Calculations on Ge2OF2 (space group P42/nmc) with WC (remark: doubtful: it includes the strain energy of another functional's geometry) yield a formation energy per atom of -1.64 eV atom⁻¹.